According to DFT (PBE), ordered AlP<sub>0.25</sub>As<sub>0.5</sub>Sb<sub>0.25</sub> in I-42m has a lowest optical phonon at the zone centre (negative if imaginary) of 91.20 cm⁻¹.

At the PET-OMAD-S (machine-learned potential) level, B2 RhAl in Pm-3m (external pressure of 3 GPa) shows a volume of 12.9 Å³/atom.

According to DFT (PBEsol), Cs<sub>2</sub>AuF<sub>4</sub> in I4/mmm (under biaxial strain of +2.4% in the (001) plane) has a strain normal to the (001) plane of -1.478 %.

According to DFT (PBEsol), ScYAl<sub>2</sub>O<sub>6</sub> in P4/mmm has an energy of formation of -3.09 eV/atom.